DFT results

Sr3Ca3Au4 in Amm2 by r²SCAN => mean atomic volume 29.7 A^3/atom